Calculated properties

formula; symmetry; case; theory; result; experiment
orthorhombic BiAuSCl2; Cmcm, orthorhombic; -; r2SCAN+D3; formation enthalpy -0.68 eV atom⁻¹; -
MgCAs2; I-42d; -; hybrid DFT (HSE06); theoretical bandgap energy 0.40 eV; -
triclinic NHS2F6; P1, triclinic; -; rev-vdW-DF2; E_compound − E_competing phases 114 meV/atom; -
Mn3Fe2O8; C2/m; -; PBE+U; average volume per atom 12.1 Å³/atom; -
hexagonal Ta2NbB6; P6/mmm, hexagonal; -; DFT (r2SCAN); net spin moment 0.00 μ_B/atom; -
COS; R3m; -; r2SCAN+rVV10; average volume per atom 20.3 Å³/atom; -
LaRu2Zn3; P6/mmm; -; DFT (r2SCAN); average volume per atom 17.1 Å³/atom; -
orthorhombic NaNiFeF7; Imma, orthorhombic; -; r2SCAN+U; theoretical bandgap energy 0.00 eV; -
cubic Rb2CrF6; Fm-3m, cubic; -; r2SCAN+U; mass per unit volume 3.66 g/cc; -
hexagonal Hf3Os3BeSi2; P-62m, hexagonal; compare: mixture; DFT (LDA); "V_LDA 14.35 Å³/atom; formation energy in the local density approximation -0.827 eV atom⁻¹"; -
hexagonal Cr2SiB2; P63/mmc, hexagonal; -; DFT (r2SCAN); net spin moment 0.00 μ_B/atom; -
Sr3Co2Rh4Si6; I-4m2; -; DFT (r2SCAN); net spin moment 0.00 μ_B/atom; -
tetragonal beryllium fluoride; I-42d, tetragonal; -; DFT-PBE; "mass per unit volume 1.89 g/cc; E_compound − E_competing phases -1926 meV/atom; E_coh 5.27 eV atom⁻¹"; "BeF2 (amorphous): density 1.986 g/cm³ (298 K); BeF2 (phase not stated): cohesive energy 1502 kJ/mol, or 5.189 eV per atom (atomization energy of the solid, per formula unit)"
monoclinic cesium hexafluoroscandate; P21/c, monoclinic; -; DFT (r2SCAN); average volume per atom 22.1 Å³/atom; -
orthorhombic LaBiFe2O6; Imm2, orthorhombic; -; r2SCAN+U; average volume per atom 12.2 Å³/atom; -
orthorhombic Nb4B3C; Cmcm, orthorhombic; -; DFT-PBE; theoretical bandgap energy 0.00 eV; -
triclinic Cs3NiO2(O2)2; P-1, triclinic; -; r2SCAN+U; formation enthalpy -1.11 eV atom⁻¹; -
Zr3AlO; Pm-3m; -; DFT (r2SCAN); "mass per unit volume 6.02 g/cc; E_compound − E_competing phases 156 meV/atom; E_coh 5.97 eV atom⁻¹; density of states at the Fermi level 1.01 per eV per atom"; -
Li3Nd2LuS6; P-3m1; -; DFT (r2SCAN); mass per unit volume 4.40 g/cc; -
hexagonal KAgS; P63/mmc, hexagonal; -; r2SCAN+rVV10; average volume per atom 24.1 Å³/atom; -
NaAuTe; R-3c; -; r2SCAN+rVV10; formation enthalpy -0.51 eV atom⁻¹; -
M-fergusonite lutetium niobate; -; -; DFT-PBE; net spin moment 0.00 μ_B/atom; -
Na2Cu5S5; P-6m2; -; DFT (r2SCAN); "mass per unit volume 4.27 g/cc; E_compound − E_competing phases 26 meV/atom; E_coh 3.59 eV atom⁻¹; density of states at the Fermi level 0.22 per eV per atom"; -
LiCaOF; P4/nmm; -; DFT (r2SCAN); theoretical E_g^dir 5.69 eV; -
PtCu3; Pm-3m; -; DFT (r2SCAN); theoretical bandgap energy 0.00 eV; band gap 0 eV (ordered L1_2, metallic, no gap)
tetragonal Co2VO4; I41/amd, tetragonal; -; r2SCAN+rVV10; formation enthalpy -1.81 eV atom⁻¹; -
tetragonal LaAuSi; I-4m2, tetragonal; -; DFT (r2SCAN); formation enthalpy -0.90 eV atom⁻¹; -
Co5Pt11Sn2; Cmmm; -; DFT-PBE; net spin moment 0.26 μ_B/atom; -
FeBe4Al; F-43m; -; DFT-PBE; "mass per unit volume 3.67 g/cc; E_compound − E_competing phases -70 meV/atom; E_coh 4.11 eV atom⁻¹; density of states at the Fermi level 0.59 per eV per atom"; -
tetragonal Ni2BeSi2; I4/mmm, tetragonal; -; DFT (r2SCAN); theoretical bandgap energy 0.00 eV; -
tavorite LiFe(SO4)F; P-1; -; r2SCAN+U; net spin moment 0.00 μ_B/atom; -
NaLiTa2O6; Pmn21; -; DFT (r2SCAN); theoretical bandgap energy 3.69 eV; -